When the (100) T′-lanthanum cuprate surface (slab thickness = 4.0 Å) is calculated with DFT-PBEsol, the surface energy is 1.0 J/m2.
We ran PET-MAD-S 1.6 (machine-learned potential) on the (10-10) surface of AuCuSb2 [P-3m1] (3.8 Å film) and found that its surface energy is 0.3 J/m2.
When the (100) TiVCo$_{2}$Si$_{2}$ surface [Pmn2$_{1}$] (slab thickness = 7.2 Å) is calculated with DFT (LDA) (remark: doubtful: it includes the strain energy of another functional's geometry), the surface energy is 3.3 J/m2.
When the (0001) corundum-type titanium(III) oxide surface [R$\bar{3}$c] (slab thickness = 9.3 Å) is calculated with DFT-PBEsol, the surface energy is 1.8 J/m2.
When the (001) η-AuSn$_{4}$ surface [Ccce] (slab thickness = 9.8 Å) is calculated with PET-OMat-S (machine-learned potential), the surface energy is 0.4 J/m2.
When the (100) NbMo$_{2}$ surface [Fmmm] (slab thickness = 8.0 Å) is calculated with WC (remark: doubtful: it includes the strain energy of another functional's geometry), the surface energy is 3.5 J/m2.
We ran DFT-PBE on the (010) ordered NiGe$_{0.5}$Si$_{0.5}$ surface [P2$_{1}$/m] (slab thickness = 6.8 Å) and found that its surface energy is 1.6 J/m2.
When the (100) surface of KAgSb2S4 [C2] (6.8 Å film) is calculated with PET-OMAD-S (machine-learned potential), the surface energy is 0.1 J/m2.
We ran DFT-PBEsol on the (100) Au$_{3}$Bi surface [Pmmn] (slab thickness = 6.8 Å) and found that its surface energy is 0.9 J/m2.
When the (001) Ag$_{4}$WO$_{4}$ surface [I4/mmm] (slab thickness = 9.7 Å) is calculated with DFT-PBEsol (remark: doubtful: it includes the strain energy of another functional's geometry), the surface energy is 0.3 J/m2.
When the (11$\bar{2}$0) ScVNO surface [R3m] (slab thickness = 9.0 Å) is calculated with PET-OMAD-S (machine-learned potential), the surface energy is 1.9 J/m2.
When the (001) rutile-type silica surface (slab thickness = 4.0 Å) is calculated with RPBE (remark: doubtful: it includes the strain energy of another functional's geometry), the surface energy is 2.7 J/m2. As measured, SiO2 (phase not stated) has a mean surface energy of 0.287 J/m².
We ran DFT-PBE on the (110) CrB-type zirconium monosilicide surface (slab thickness = 14.0 Å) (remark: doubtful: it includes the strain energy of another functional's geometry) and found that its surface energy is 2.4 J/m2.
We ran DFT-PBE on the (110) HfTaC$_{2}$ surface [P4/mmm] (slab thickness = 6.8 Å) (remark: doubtful: it includes the strain energy of another functional's geometry) and found that its surface energy is 1.5 J/m2.
When the (110) surface of TiS2 [I-42d] (5.7 Å film) is calculated with DFT-PBE (remark: doubtful: it includes the strain energy of another functional's geometry), the surface energy is -0.1 J/m2.
When the (10$\bar{1}$0) delafossite PdCoO$_{2}$ surface (slab thickness = 5.8 Å) is calculated with DFT-PBE, the surface energy is 1.8 J/m2.